Computed values

r²SCAN+rVV10 predicts that nickel-site arsenic (As_Ni) in CuAl2-type Ta2Ni (1 out of 8) has an energy of substitution of -1.14 eV.
HSE12 predicts that Ba2Pt4InSn in No. 164 (remark: doubtful) has a density of states within about 0.2 eV of the Fermi energy of 0.380 states/eV per atom.
OFR2 gives BeZn3S4 in P-43m an electron effective mass of 0.23 m₀.
r²SCAN+SOC gives phosphorus-site carbon (C_P) in BaIrP in No. 198 (1 out of 16) a density of states within about 0.4 eV of the Fermi energy of 0.349 states/eV per atom.
r²SCAN+D3(BJ) predicts that a (010)-oriented surface of InGa3AlSb5 in No. 8 (8.8 Å thick) (remark: doubtful: it includes the strain energy of another functional's geometry) has a surface energy of 0.66 J m⁻².
r²SCAN+D4 gives a (001)-oriented surface of strontium nitride fluoride (Sr2NF) in No. 227 (10.6 Å thick) a calculated band gap of 1.14 eV.
LDA gives phosphorus-site tin (Sn_P) (site 2 of 2) in Al2NP in No. 156 (1 out of 8) (remark: doubtful: it includes the strain energy of another functional's geometry) an energy of substitution of 2.67 eV.
r2SCAN gives calcium-site lanthanum (La_Ca) in CaCu2O3 in No. 59 (1 out of 8) a unit cell dimension a of 4.091 angstrom, a unit-cell edge length b of 10.22 angstrom, a c of 3.543 angstrom, an average bond length at the dopant site (6 nearest neighbors) of 2.452 angstrom and a relative change in volume per atom of 1.587 %.
SevenNet-l3i5 (machine-learned potential) predicts that neutral antisite rhodium on the antimony sublattice (Rh_Sb) (5-fold site) in La2YRh4Sb3 in No. 115 (relative to the pure elements, supercell of 30 atoms) has a defect formation enthalpy ΔH_f of 2.17 eV.
HSE06 gives the (11-20) surface of CuAlSe2 in R3m (9.9 Å film) (remark: doubtful: it includes the strain energy of another functional's geometry) a surface energy of 0.24 J m⁻².
MS1 predicts that YScZnIn in No. 216 has a density of states within about 0.2 eV of the Fermi energy of 0.704 states/eV per atom and an average band velocity magnitude at E_F of 3.334 10⁵ m/s.
PBEsol gives a slab model of the (0001) surface of HfTa2Nb2 (~10 Å thick, indexed on the ordered crystal's axes, outermost Ta replaced by Mo) an E_vac − E_F of 4.34 eV.
r²SCAN+D3(BJ)-ATM predicts that chlorine-site selenium (Se_Cl) in AcSCl in No. 216 (1 out of 16) has a net μ_spin per cell of 1 Bohr magnetons and a maximum atom-resolved spin moment of 0.364 Bohr magnetons.
LDA gives neutral antisite aluminum on the tantalum sublattice (Al_Ta) in TaCu2Al in No. 99 (relative to the pure elements, supercell of 32 atoms) (remark: doubtful: it includes the strain energy of another functional's geometry) a defect formation enthalpy ΔH_f of 0.11 eV.
r2SCAN predicts that tetragonal perovskite PTO has a unit cell dimension a of 3.842 angstrom and a c of 4.487 angstrom. Measurements on it find a = 3.9, c = 4.142 Å (tetragonal perovskite, 298 K, X-ray powder diffraction).
PET-OMat-S (machine-learned potential) gives titanium-site tantalum (Ta_Ti) in γ′-TiCo3 (1 out of 8) an energy of substitution of 0.13 eV.